VNbC (P3m1) was studied in DFT-PBEsol, where its mean atomic volume equals 12.3 A^3/atom.